Calculated properties

rhombohedral PtAgCu$_{3}$ (R3m, No. 160), (11$\bar{2}$0) slab, 8.2 Å thick layer by SevenNet-0 (machine-learned potential) -> surface energy γ 1.3 J/m^2